Calculated properties

## MgCuP (No. 129), (001) surface plane, film thickness 6.1 Å
HSE results
VBM depth below vacuum: 3.40 eV

## AgGeSiP3 (Cm), (010) surface, 3.8 Å film
WC results
VBM depth below vacuum: 5.23 eV

## Tl2HgGeTe4 (No. 121), (100) surface plane, film thickness 8.3 Å
AM05 results
VBM depth below vacuum: 5.02 eV

## AgAlO2 (No. 33), (100) surface plane, film thickness 8.0 Å
HISS+SOC results
VBM depth below vacuum: 6.60 eV

## BaScAgS2Se (No. 63), (110) surface plane, film thickness 11.5 Å
GGA-PBEsol results
VBM depth below vacuum: 4.62 eV

## RbLiBr2 (No. 129), (100) surface plane, film thickness 10.0 Å
PBEsol+D3(BJ) results
VBM depth below vacuum: 6.10 eV

## SrAuP (No. 198), (110) surface plane, film thickness 9.3 Å
PBEsol+D3 results
VBM depth below vacuum: 2.12 eV

## zircon-type ScAsO4 (I41/amd), (110) surface, 7.1 Å film
HSE results
VBM depth below vacuum: 9.01 eV

## Pb4SnS3Se2 (No. 44), (010) surface plane, film thickness 11.9 Å
EV93 results
VBM depth below vacuum: 3.83 eV

## In2GaAlSe6 (No. 15), (010) surface plane, film thickness 8.2 Å
GGA-PBEsol results
VBM depth below vacuum: 5.68 eV

## Y3Sc2InN6 (Cmmm), (010) surface, 21.3 Å film
r2SCAN+D3(BJ)-ATM results
VBM depth below vacuum: 3.49 eV

## EuMoO4 (I41/a), (001) surface, 11.5 Å film
r²SCAN results
VBM depth below vacuum: 3.75 eV

## ScInS2 (R-3m), (11-20) surface, 7.4 Å film
HSE results
VBM depth below vacuum: 5.06 eV

## Sn2PtS6, neutral Sn monovacancy in a sheet, calculated in a cell of 27 atoms
HSE results
VBM depth below vacuum: 6.26 eV

## CdZn4Te5 (Cm), (010) surface, 8.7 Å film
r2SCAN+D4 results
VBM depth below vacuum: 5.46 eV

## Si2CGe (No. 42), (110) surface plane, film thickness 4.9 Å
r²SCAN results
VBM depth below vacuum: 5.05 eV

## PbAt2 (No. 166), two-dimensional crystal, layer count 2
r2SCAN+rVV10+SOC results
VBM depth below vacuum: 5.22 eV

## K2HgCl4 (No. 12), (001) surface plane, film thickness 20.6 Å
SCAN+rVV10 results
VBM depth below vacuum: 6.18 eV

## In2Ga6Se7S (No. 8), two-dimensional crystal, 1 ML
HSE06+D3 results
VBM depth below vacuum: 6.27 eV

## AlSiO3, (10-10) film, about 8 Å thick (on the ordered crystal's own axes), with S for the outermost O
r²SCAN results
VBM depth below vacuum: 5.96 eV

## Pb3Sn2S2Te3 (No. 8), (010) surface plane, film thickness 8.7 Å
r²SCAN results
VBM depth below vacuum: 4.64 eV

## Pb3Sn2S3Se2 (No. 107), (110) surface plane, film thickness 11.8 Å
HISS results
VBM depth below vacuum: 4.91 eV

## Ag2SiS3 (No. 36), (100) surface plane, film thickness 11.4 Å
GGA-PBEsol results
VBM depth below vacuum: 5.72 eV

## InSnTe, sheet
r²SCAN results
VBM depth below vacuum: 4.93 eV

## vacancy-ordered double perovskite Cs2ZrCl6, (110) surface plane, film thickness 14.6 Å
HSE results
VBM depth below vacuum: 8.13 eV

## K2SnBr4 (C2/m), (100) surface, 18.6 Å film
HSEsol results
VBM depth below vacuum: 5.61 eV

## Sr3SSe2 (No. 164), (11-20) surface plane, film thickness 8.7 Å
HISS results
VBM depth below vacuum: 5.02 eV

## Sb2OS2 (No. 36), (110) surface plane, film thickness 7.4 Å
HSEsol results
VBM depth below vacuum: 6.39 eV

## MgCdSTe (No. 160), (11-20) surface plane, film thickness 4.3 Å
N12 results
VBM depth below vacuum: 5.70 eV

## NiV2F12 (No. 2), two-dimensional crystal, layer count 2
LDA+U results
VBM depth below vacuum: 9.24 eV

## BaAgP (P63/mmc), (11-20) surface, 11.1 Å film
DFT-LDA results
VBM depth below vacuum: 3.70 eV

## AsS2, two-dimensional crystal
DFT-LDA results
VBM depth below vacuum: 5.70 eV